{"compound": "free-standing (101) slab of tetragonal (P42/nmc) ZrO2 with 6 cation layers", "system": "hkl with respect to a = 3.6 Å, b = 3.6 Å, c = 5.2 Å, both faces with 2 adsorbed H2O, 2 Y on Zr sites and 1 O vacancy per 45 Å² supercell, dopants at the film centre", "method": "r2SCAN on r2SCAN+rVV10 geometries", "remark": "not checked against measurements; sensitive to the arrangement of H", "doping-induced change in vacuum-level offset (absolute value) [eV]": 0.38}
{"compound": "freestanding (-111)-oriented monoclinic ZrO2 (P21/c) thin film with a thickness of 6 cation layers", "system": "with 2 H2O taken up on each face, doped with 1 La for Zr and 1 interstitial H per 44 Å² cell, dopants in the middle layers", "method": "LDA on r2SCAN+rVV10 geometries", "remark": "not checked against measurements; sensitive to the arrangement of H", "doping-induced change in vacuum-level offset (absolute value) [eV]": 0.33}